DFT results

CoTaSe₄ (No. 31); r2SCAN+rVV10; monolayer thickness excluding van der Waals radii: 3.38 angstrom; bulk interlayer spacing: 6.14 angstrom; minimum interlayer atom–atom distance: 3.60 angstrom
AuBi3 (P21/m); r2SCAN+rVV10; monolayer thickness excluding van der Waals radii: 4.00 angstrom; bulk interlayer spacing: 5.85 angstrom; minimum interlayer atom–atom distance: 3.42 angstrom
Mg₂CdCl₆ (No. 12); r2SCAN+rVV10; monolayer thickness excluding van der Waals radii: 2.86 angstrom; monolayer strain on release from the crystal: 0.0 %; bulk interlayer spacing: 5.85 angstrom; minimum interlayer atom–atom distance: 3.58 angstrom
PuHIBr (R3m); r2SCAN+rVV10; monolayer thickness excluding van der Waals radii: 4.09 angstrom; bulk interlayer spacing: 7.37 angstrom; minimum interlayer atom–atom distance: 4.02 angstrom
La₄Se₂Cl₃ (No. 164); r2SCAN+rVV10; monolayer thickness excluding van der Waals radii: 13.39 angstrom; monolayer strain on release from the crystal: -0.2 %; bulk interlayer spacing: 16.02 angstrom; minimum interlayer atom–atom distance: 3.65 angstrom
Co(H₂PO₂)Cl·H₂O (No. 61); r2SCAN+U+rVV10; monolayer thickness excluding van der Waals radii: 5.86 angstrom; bulk interlayer spacing: 6.43 angstrom; minimum interlayer atom–atom distance: 2.49 angstrom
ordered SnSe₁.₅S₀.₅ (No. 6); r2SCAN+rVV10; monolayer thickness excluding van der Waals radii: 3.19 angstrom; monolayer strain on release from the crystal: -0.2 %; bulk interlayer spacing: 6.18 angstrom; minimum interlayer atom–atom distance: 3.71 angstrom
TiMoBi (No. 63); r2SCAN+rVV10; monolayer thickness excluding van der Waals radii: 7.88 angstrom; bulk interlayer spacing: 11.60 angstrom; minimum interlayer atom–atom distance: 3.91 angstrom
MgGe₂Br₆ (No. 12); r2SCAN+rVV10; monolayer thickness excluding van der Waals radii: 3.29 angstrom; monolayer strain on release from the crystal: 0.0 %; bulk interlayer spacing: 6.31 angstrom; minimum interlayer atom–atom distance: 3.84 angstrom
AgCd₃Br₈ (No. 12); r2SCAN+rVV10; monolayer thickness excluding van der Waals radii: 3.16 angstrom; bulk interlayer spacing: 6.22 angstrom; minimum interlayer atom–atom distance: 3.81 angstrom
Zr₂TaS₆ (No. 12); r2SCAN+rVV10; monolayer thickness excluding van der Waals radii: 3.00 angstrom; monolayer strain on release from the crystal: 0.0 %; bulk interlayer spacing: 5.89 angstrom; minimum interlayer atom–atom distance: 3.53 angstrom
La₈CN₃ (No. 12); r2SCAN+rVV10; monolayer thickness excluding van der Waals radii: 2.85 angstrom; bulk interlayer spacing: 6.64 angstrom; minimum interlayer atom–atom distance: 4.25 angstrom
CoPdSe₄ (No. 10); r2SCAN+rVV10; monolayer thickness excluding van der Waals radii: 2.80 angstrom; bulk interlayer spacing: 4.92 angstrom; minimum interlayer atom–atom distance: 2.91 angstrom
BiSeBr (P63mc); r2SCAN+rVV10; monolayer thickness excluding van der Waals radii: 3.46 angstrom; monolayer strain on release from the crystal: 0.0 %; bulk interlayer spacing: 6.43 angstrom; minimum interlayer atom–atom distance: 3.80 angstrom
CeYC2Cl2 (Cm); r2SCAN+rVV10; monolayer thickness excluding van der Waals radii: 6.49 angstrom; bulk interlayer spacing: 9.36 angstrom; minimum interlayer atom–atom distance: 3.64 angstrom
ordered Ba₀.₅Sr₁.₅Pt (No. 12); r2SCAN+rVV10; monolayer thickness excluding van der Waals radii: 3.55 angstrom; bulk interlayer spacing: 6.97 angstrom; minimum interlayer atom–atom distance: 4.50 angstrom
La₂Hf₂O₅Te₂ (No. 139); r2SCAN+rVV10; monolayer thickness excluding van der Waals radii: 10.83 angstrom; monolayer strain on release from the crystal: -0.4 %; bulk interlayer spacing: 13.39 angstrom; minimum interlayer atom–atom distance: 3.95 angstrom
HfTeS (No. 156); r2SCAN+rVV10; monolayer thickness excluding van der Waals radii: 3.16 angstrom; monolayer strain on release from the crystal: 0.0 %; bulk interlayer spacing: 6.37 angstrom; minimum interlayer atom–atom distance: 3.89 angstrom
Mn₂SCl₂ (No. 164); r2SCAN+rVV10; monolayer thickness excluding van der Waals radii: 5.76 angstrom; monolayer strain on release from the crystal: 0.0 %; bulk interlayer spacing: 8.76 angstrom; minimum interlayer atom–atom distance: 3.68 angstrom
SrBr3 (Pmmn); r2SCAN+rVV10; monolayer thickness excluding van der Waals radii: 6.79 angstrom; bulk interlayer spacing: 9.96 angstrom; minimum interlayer atom–atom distance: 3.93 angstrom
GeP2 (Pbam); r2SCAN+rVV10; monolayer thickness excluding van der Waals radii: 5.62 angstrom; bulk interlayer spacing: 7.24 angstrom; minimum interlayer atom–atom distance: 3.21 angstrom
VO(PO₄) (No. 85); r2SCAN+rVV10; monolayer thickness excluding van der Waals radii: 2.15 angstrom; monolayer strain on release from the crystal: -0.2 %; bulk interlayer spacing: 4.16 angstrom; minimum interlayer atom–atom distance: 2.59 angstrom
HfCuBi (No. 51); r2SCAN+rVV10; monolayer thickness excluding van der Waals radii: 6.68 angstrom; monolayer strain on release from the crystal: 0.0 %; bulk interlayer spacing: 10.00 angstrom; minimum interlayer atom–atom distance: 3.90 angstrom
AgTaBr₆ (No. 12); r2SCAN+rVV10; monolayer thickness excluding van der Waals radii: 3.66 angstrom; bulk interlayer spacing: 5.62 angstrom; minimum interlayer atom–atom distance: 3.81 angstrom
CuSe2Br (P21/c); r2SCAN+rVV10; monolayer thickness excluding van der Waals radii: 3.17 angstrom; bulk interlayer spacing: 5.30 angstrom; minimum interlayer atom–atom distance: 3.42 angstrom
TiSe₂ (No. 186); r2SCAN+rVV10; monolayer thickness excluding van der Waals radii: 3.05 angstrom; monolayer strain on release from the crystal: 0.0 %; bulk interlayer spacing: 6.20 angstrom; minimum interlayer atom–atom distance: 3.76 angstrom
Ba₈PdPt₃ (No. 166); r2SCAN+rVV10; monolayer thickness excluding van der Waals radii: 3.31 angstrom; monolayer strain on release from the crystal: 0.0 %; bulk interlayer spacing: 7.41 angstrom; minimum interlayer atom–atom distance: 4.82 angstrom
NaSbBr₄ (No. 15); r2SCAN+rVV10; monolayer thickness excluding van der Waals radii: 6.12 angstrom; bulk interlayer spacing: 7.85 angstrom; minimum interlayer atom–atom distance: 3.86 angstrom
IrVSe₄ (No. 8); r2SCAN+rVV10; monolayer thickness excluding van der Waals radii: 3.38 angstrom; monolayer strain on release from the crystal: -0.5 %; bulk interlayer spacing: 6.09 angstrom; minimum interlayer atom–atom distance: 3.61 angstrom
AlSe (No. 186); r2SCAN+rVV10; monolayer thickness excluding van der Waals radii: 4.87 angstrom; monolayer strain on release from the crystal: 0.0 %; bulk interlayer spacing: 8.23 angstrom; minimum interlayer atom–atom distance: 3.99 angstrom
Sr₂LaN₂ (No. 166); r2SCAN+rVV10; monolayer thickness excluding van der Waals radii: 5.79 angstrom; monolayer strain on release from the crystal: 0.0 %; bulk interlayer spacing: 10.02 angstrom; minimum interlayer atom–atom distance: 4.77 angstrom
Ba₆Ag₂Ga (No. 69); r2SCAN+rVV10; monolayer thickness excluding van der Waals radii: 3.85 angstrom; bulk interlayer spacing: 7.63 angstrom; minimum interlayer atom–atom distance: 4.77 angstrom